DFT results

With r2SCAN on HSE06 geometries, we obtain for a zirconium–zirconium defect pair (Zr_Si–Zr_Si) in alpha-quartz SiO₂ (charge +1, spin 1/2, about C1 symmetry, nucleus: Zr with 4 O at 1.91 to 2.10 Å, part of the defect, 2.1 Å from the atom with the most spin) a spin density integrated over the atom's Voronoi cell of -0.007 electrons. Calculations on La on Hf's site next to W on Hf's site in monoclinic HfO2 [P21/c] (charge +2, spin 1/2, about C1 symmetry, nucleus: Hf with 7 O at 2.01 to 2.24 Å, 2.22 Å from the atom with the most spin) with PBEsol on HSE06 geometries yield a spin density integrated over the atom's Voronoi cell of -0.004 electrons.